- BaSr3Se3Te [Pmmm]: WC (remark: doubtful: it includes the strain energy of another functional's geometry) energy of mixing ΔE_mix (reference states: Ba₄Se₃Te and Sr₄Se₃Te, both in space group Pmmm) 4.661 meV per atom